{"compound": "bare Cu(111)", "system": "surface Cu atom (bonded to 9 Cu, and to N of the adsorbate; 0.1 Å above the adsorbate-free surface's top heavy atom; one of 2 alike) beside the adsorbed product of the step NH3 → NH2* + H* (NH3 dissociates at a bond to H), coverage 1.14 per nm²", "method": "PBEsol ΔSCF on r2SCAN+rVV10 geometries", "remark": "the product may have lower forms", "binding energy of the Cu 2p3/2 photoemission line (zero at the Fermi level, calibrated using one measured line) [eV]": 932.52, "Cu 2p3/2 BE shift from the substrate signal [eV]": -0.29}